| compound | case | theory | final number of arsenic vacancies (V_As) | final number of gallium vacancies (V_Ga) | final number of indium vacancies (V_In) | number of surviving interstitials, off-site atoms and antisites | number of atoms relocated to another lattice site of their own species | final PKA distance d_final from its starting site [angstrom] |
|---|---|---|---|---|---|---|---|---|
| ordered In₀.₅Ga₀.₅As | As recoil, zinc blende, CuAu-type order, NN shell 2 Ga + 2 In, N = 144 atoms, 0 K, recoil direction d = [-1, 0.25, 0.08] at 41° to the nearest bond, impact parameter 1.6 Å w.r.t. the Ga atom 1.9 Å ahead, one trajectory, E_recoil = 17.2 eV | r2SCAN molecular dynamics | 1 | 0.00 | 0.00 | 3 | 0.00 | 4.2 |